When La$_{2}$PdPtAl$_{2}$ in Pmc2$_{1}$, no. 26 is calculated with r2SCAN, the formation energy is -0.98 eV atom⁻¹.
When TmOs$_{2}$ in P6$_{3}$/mmc, no. 194 is calculated with r2SCAN, the G is 51.9 GPa, the elastic modulus (E) is 145 GPa, the Poisson's coefficient ν is 0.40, the ρ is 17.4 g/cc, the bulk modulus B is 235 GPa and the A$_{U}$ is 0.10.
We ran r2SCAN on V$_{3}$Fe in Pm$\bar{3}$n, no. 223 and found that its imaginary part of the interband dielectric function at 3 eV is 18 and its imaginary part of the interband dielectric function at 5 eV is 11.
We ran r2SCAN+rVV10 on Rh2SbTe2 in P63/mmc and found that its occupation n_4d per Rh atom is 8.4, its occupied Rh 4d band center relative to the Fermi level is -2.82 eV, its occupation n_5s per Sb atom is 1.6, its occupied Sb 5s band center relative to the Fermi level is -10.07 eV, its occupation n_5p per Sb atom is 3.2 and its occupied Sb 5p band center relative to the Fermi level is -4.00 eV.
When BiSn$_{5}$Te$_{4}$ in I4/mmm, no. 139 is calculated with r2SCAN+rVV10, the elastic constant C$_{11}$ is 87.3 GPa, the elastic constant C$_{12}$ is 53.0 GPa, the elastic constant C$_{13}$ is 6.5 GPa, the elastic constant C$_{33}$ is 124 GPa, the elastic constant C$_{44}$ is 13.5 GPa and the elastic constant C$_{66}$ is 60.2 GPa.
When BaCaAuSb in F$\bar{4}$3m, no. 216 is calculated with r2SCAN+rVV10, the energy separation ΔE to the next valence band is 0.97 eV.
We ran r2SCAN+rVV10 on C15H9F5N2O in P-1 and found that its hull distance is 407 meV per atom, its crystal binding energy relative to isolated atoms is 5.10 eV atom⁻¹ and its ρ is 1.76 g/cc.
When Y$_{3}$Rh$_{4}$Sn in R$\bar{3}$m, no. 166 is calculated with r2SCAN, the ρλ product along the least favorable axis is 16.7 ×10⁻¹⁶ Ω m² and the spin polarization of the current is 26 %.
We ran r2SCAN+rVV10 on TlInP$_{2}$Se$_{6}$ in P$\bar{1}$, no. 2 and found that its hull distance is 0.0 meV per atom, its crystal binding energy relative to isolated atoms is 3.20 eV atom⁻¹, its ρ is 5.33 g/cc and its formation energy with SOC is -0.354 eV atom⁻¹.
When Rb$_{2}$InSbI$_{6}$ in R3, no. 146 is calculated with r2SCAN+rVV10, the hull distance is 83 meV per atom, the crystal binding energy relative to isolated atoms is 2.51 eV atom⁻¹, the ρ is 4.30 g/cc and the formation energy with SOC is -0.912 eV atom⁻¹.
When ordered LaSb$_{0.2}$P$_{0.8}$ in C2/m, no. 12 is calculated with r2SCAN+rVV10, the elastic constant C$_{11}$ is 118 GPa, the elastic constant C$_{12}$ is 56.3 GPa, the elastic constant C$_{13}$ is 42.9 GPa, the elastic constant C$_{22}$ is 126 GPa, the elastic constant C$_{23}$ is 33.2 GPa and the elastic constant C$_{33}$ is 139 GPa.
We ran r2SCAN on AcInIO$_{6}$ in P312, no. 149 and found that its cell volume per atom is 15.6 Å³ per atom.
When VMo4Ir5 in P4/mmm is calculated with r2SCAN, the G is 179 GPa, the elastic modulus (E) is 454 GPa, the Poisson's coefficient ν is 0.27, the ρ is 16 g/cc, the bulk modulus B is 326 GPa and the A$_{U}$ is 0.66.
When Ti$_{2}$NiIr$_{2}$AgAl$_{2}$ in P$\bar{4}$m2, no. 115 is calculated with r2SCAN, the ρλ product along the least favorable axis is 23.7 ×10⁻¹⁶ Ω m².
When RbLiSnS$_{2}$ in C2/m, no. 12 is calculated with r2SCAN+rVV10, the CB effective mass m$_{n}$* within the layers is 0.30 m_0, the electron density-of-states effective mass is 0.39 m_0, the effective density of states in the conduction band at room temperature is 6.1e+18 cm^-3, the energy distance from the lowest conduction band to the next is 0.53 eV, the m$_{h}$ is 1.7 m_0 and the hole effective mass parallel to the layers is 2.0 m_0.
When Sr$_{2}$SnVO$_{6}$ in P2$_{1}$/c, no. 14 is calculated with r2SCAN+U, the effective DOS N$_{v}$ (T = 300 K) is 4.3e+20 cm^-3, the E(VB) − E(VB−1) in the spin channel of the valence-band maximum is 0.00 eV and the energy separation between the spin-up and spin-down valence-band maxima is 1.32 eV.